Simulation summary

PBEsol ΔSCF on r²SCAN geometries run on α-quartz SiO2 [P3221], interstitial Na, charge +1, atom: O with 2 Si at 1.63 to 1.64 Å and 1 Na at 2.17 Å, 2.2 Å from the defect (remark: such values missed their lab check) finished: core-level O 1s binding-energy shift (relative to the perfect crystal) = 1.28 eV